1. RaMgBiH [P3m1]: r2SCAN + spin-orbit coupling SOC-induced split-off energy of the valence band 1.58 eV, spin splitting of the valence band 2 meV, valence-band spin-splitting coefficient α 0.05 eV Å, conduction-band spin splitting 17 meV, SOC-induced spin-splitting parameter α (conduction band) 0.64 eV Å